{"compound": "GePdTi", "space_group": "Pnma", "system": "-1.5% biaxial strain in the (100) plane", "method": "DFT-PBEsol", "R at 589 nm [%]": 54.81, "n(589 nm)": 3.348, "extinction coefficient k at 589 nm": 3.275, "n(193 nm)": 1.627, "extinction coefficient k at 193 nm": 2.046}
{"compound": "CaMgCu2As2", "space_group": "P-3m1", "system": "on the lattice of CaMgCu2P2", "method": "DFT-r2SCAN", "R at 589 nm [%]": 43.18, "n(589 nm)": 4.446, "extinction coefficient k at 589 nm": 1.281, "n(193 nm)": 1.589, "extinction coefficient k at 193 nm": 1.983}
{"compound": "Hf3In", "space_group": "P63/mmc", "method": "DFT-PBEsol", "R at 589 nm [%]": 48.71, "n(589 nm)": 2.869, "n(193 nm)": 1.632, "extinction coefficient k at 193 nm": 1.975, "lowest zone-center optical phonon frequency (negative if imaginary) [1/cm]": 74.03}
{"compound": "Ga3Al2P4Sb", "space_group": "R3m", "system": "-2.25% biaxial strain in the (11-20) plane, other dimensions held", "method": "DFT-r2SCAN", "R at 589 nm [%]": 30.58, "n(589 nm)": 3.473, "extinction coefficient k at 589 nm": 0.059, "n(193 nm)": 1.563, "extinction coefficient k at 193 nm": 2.848}
{"compound": "Pd3Pt3Sc2", "space_group": "Pmmm", "method": "DFT-r2SCAN", "R at 589 nm [%]": 59.05, "n(589 nm)": 5.416, "extinction coefficient k at 589 nm": 3.427, "extinction coefficient k at 193 nm": 1.996}
{"compound": "CdGa2HfO6", "space_group": "P-6m2", "method": "DFT-r2SCAN", "R at 589 nm [%]": 10.94, "n(589 nm)": 1.974, "extinction coefficient k at 589 nm": 0.146, "n(193 nm)": 2.118, "extinction coefficient k at 193 nm": 0.867}
{"compound": "Al6CuIr2Ni", "space_group": "Amm2", "system": "at 10 GPa", "method": "DFT-r2SCAN", "R at 589 nm [%]": 41.53, "n(589 nm)": 2.864, "extinction coefficient k at 589 nm": 2.159, "n(193 nm)": 2.022, "extinction coefficient k at 193 nm": 2.333}
{"compound": "MgO8SiZn5", "space_group": "Immm", "system": "on the lattice of Zn5CdSiO8", "method": "HSE06+BSE", "R at 589 nm [%]": 11.71, "n(589 nm)": 2.041}
{"compound": "Ni2CuSn", "space_group": "Amm2", "method": "DFT-r2SCAN", "R at 589 nm [%]": 53.12, "n(589 nm)": 2.191, "extinction coefficient k at 589 nm": 2.917, "n(193 nm)": 1.603, "extinction coefficient k at 193 nm": 2.094}
{"compound": "Ag4Mg5Tl", "space_group": "P4/mmm", "system": "+4.5% biaxial strain in the (001) plane, other dimensions held", "method": "DFT-PBEsol", "R at 589 nm [%]": 82.11, "n(589 nm)": 1.081, "extinction coefficient k at 589 nm": 4.455, "n(193 nm)": 0.504, "extinction coefficient k at 193 nm": 1.242}
{"compound": "Ca2AlGaN2", "space_group": "P4mm", "system": "on the lattice of Ca2InGaN2", "method": "DFT-PBEsol", "R at 589 nm [%]": 26.03, "n(589 nm)": 2.479, "extinction coefficient k at 589 nm": 1.141, "n(193 nm)": 1.284, "extinction coefficient k at 193 nm": 1.470}
{"compound": "Ge2TaV2", "space_group": "P4/mbm", "system": "-1% uniaxial strain along [100]", "method": "DFT-r2SCAN", "R at 589 nm [%]": 53.01, "n(589 nm)": 3.191, "extinction coefficient k at 589 nm": 3.099, "n(193 nm)": 2.371, "extinction coefficient k at 193 nm": 2.526}